DFT results

According to Boltzmann equation in PET-MAD, on a structure that the potential relaxed and DFT didn't, CdCa2SbAs (Cmc21) (temperature: 300) has a mean lattice thermal conductivity κ_L at 300 K (BTE, machine learning potential) of 1.70 W/mK, a κ_L along the highest-κ_L direction (BTE, MLIP, 300 K) of 2.33 W/mK, a κ_L along the lowest-κ direction at 300 K (MLIP, BTE) of 1.27 W/mK, a κ_L anisotropy (max/min) at 300 K from the phonon BTE with an ML potential of 1.83, a mean lattice contribution to the thermal conductivity at 300 K with all elements monoisotopic (Boltzmann equation, machine-learnt potential) of 1.71 W/mK and a mode-averaged relative phonon linewidth ⟨Γ/ω⟩ (MLFF + BTE, 300 K) of 1.96 %.